Relaxed structures from a DFT study of the recoil ejection of Cl from the surface of AlN(0001), with NH2 on three in four of the top Al atoms and NH3 on the rest, then modified (NH2 replaced by Cl: 1.0 per nm²)

They can include metastable forms, forms that only their symmetry keeps from distorting, and reference structures, such as a clean host or a free molecule. Many lattices were held, and may come from another functional. Learned potentials proposed many of the starting structures, and made any amorphous part.

A slab (48 Al, 1 Cl, 34 H and 59 N atoms), relaxed in r2SCAN with the first 57 atoms held:
142
Lattice="10.7517 0 0 -5.3759 9.3113 0 0 0 25.5" pbc="T T F"
H 1.787 0.009 2
H -0.886 1.552 2
H 1.786 3.095 2
H 7.163 3.113 2
H 4.49 4.656 2
H 1.787 6.216 2
H 7.163 6.199 2
H -0.885 7.759 2
H 1.787 9.303 2
N 7.169 0.002 3.022
N 4.48 1.552 3.023
N 9.854 1.552 3.022
N 1.793 3.106 3.022
N 7.169 3.103 3.022
N -0.896 4.656 3.023
N 4.478 4.656 3.022
N -3.583 6.209 3.023
N 1.793 6.206 3.022
N -0.897 7.76 3.023
N 4.48 7.759 3.023
N -3.583 9.31 3.023
Al 3.621 0.063 3.587
Al 0.896 1.552 3.617
Al 6.199 1.552 3.587
Al 3.62 3.041 3.587
Al -1.755 3.167 3.587
Al 0.823 4.656 3.587
Al 6.272 4.656 3.617
Al -1.755 6.144 3.587
Al 3.62 6.271 3.587
Al 0.896 7.76 3.617
Al 6.199 7.759 3.587
Al 3.621 9.248 3.587
N 3.584 0 5.482
N 8.96 0 5.482
N 0.896 1.552 5.482
N 6.272 1.552 5.482
N -1.792 3.104 5.482
N 3.584 3.104 5.482
N 0.896 4.656 5.482
N 6.272 4.656 5.482
N -1.792 6.207 5.482
N 3.584 6.207 5.482
N -4.48 7.759 5.482
N 0.896 7.759 5.482
Al 1.792 0 6.07
Al 7.168 0 6.07
Al -0.896 1.552 6.07
Al 4.48 1.552 6.07
Al 1.792 3.104 6.07
Al 7.168 3.104 6.07
Al -0.896 4.656 6.07
Al 4.48 4.656 6.07
Al -3.584 6.207 6.07
Al 1.792 6.207 6.07
Al -0.896 7.759 6.07
Al 4.48 7.759 6.07
N 7.165 3.108 7.949
N 1.791 0.005 7.952
N -0.891 1.549 7.952
N 4.478 1.553 7.959
N 1.788 3.101 7.957
N -0.894 4.655 7.96
N 4.482 4.657 7.956
N 1.79 6.211 7.965
N 7.166 6.204 7.951
N -0.891 7.76 7.953
N 4.481 7.758 7.962
N 1.789 9.306 7.952
Al 8.956 0.004 8.564
Al 0.896 1.55 8.585
Al 6.276 1.553 8.558
Al 3.579 3.108 8.567
Al 8.957 3.097 8.557
Al 0.898 4.652 8.566
Al 6.273 4.656 8.58
Al -1.794 6.212 8.562
Al 3.588 6.204 8.565
Al -4.472 7.761 8.563
Al 0.892 7.765 8.582
Al -1.794 9.307 8.564
N 8.954 0 10.446
N 6.278 1.55 10.433
N 8.959 3.095 10.435
N -1.792 6.212 10.442
N -4.469 7.764 10.444
N -1.789 9.308 10.447
N 0.897 1.55 10.464
N 3.575 3.108 10.452
N 0.897 4.661 10.468
N 6.27 4.657 10.457
N 3.584 6.207 10.467
N 0.893 7.758 10.474
Al 4.487 1.554 10.982
Al -0.913 4.651 10.988
Al 1.792 6.213 11.01
Al 4.491 7.769 10.994
Al 1.801 0.008 11.08
Al 7.167 0.007 11.09
Al 9.854 1.547 11.076
Al 1.785 3.096 11.097
Al 7.169 3.105 11.07
Al 4.489 4.641 11.091
Al 7.164 6.204 11.075
Al -0.905 7.763 11.091
N 1.891 0.097 12.94
N 7.143 0.095 12.94
N 9.891 1.458 12.936
N 4.52 1.585 12.917
N 1.645 3.083 12.937
N 7.237 3.146 12.93
N 4.563 4.538 12.939
N -1.011 4.603 12.923
N 7.094 6.252 12.936
N -0.982 7.732 12.934
N 4.604 7.811 12.929
H 5.371 1.093 13.24
H -0.075 2.037 13.248
H 4.547 2.578 13.216
H -1.89 4.081 13.167
H 5.487 7.321 13.196
H 4.631 8.816 13.207
H 1.05 0.509 13.341
H 3.66 1.119 13.254
H 7.217 2.196 13.306
H 6.378 3.564 13.291
H -0.19 4.106 13.291
H -1.051 5.553 13.307
Cl 1.778 6.2 13.262
H -2.813 6.72 13.277
H 8.038 0.262 13.391
H 9.086 1.867 13.405
H 1.984 2.258 13.421
H 3.676 4.629 13.42
H 5.182 5.218 13.376
H 7.133 5.33 13.365
H 3.809 7.356 13.382
H -3.413 8.504 13.398
H -1.472 8.465 13.432
H 1.374 8.597 13.404
H 1.916 3.896 13.474
H -0.171 7.471 13.479
